| formula | system | functional | remark | E_ads before reaction (negative = bound) [eV] | reaction energy from the separated reactants to the separated products [eV] | ΔE_rxn (separated reactants → adsorbed products, before desorption) [eV] | energy change on desorption of the gaseous product [eV] |
|---|---|---|---|---|---|---|---|
| Si(111) covered by 1 ML H (one per top Si atom) | etch step (*Si)3SiH + HF(g) → (*Si)3SiF + H2(g) (HF replacing H), 1.15 nm² surface cell | r²SCAN+rVV10 | not checked against measurements | -0.14 | -1.02 | -1.06 | 0.03 |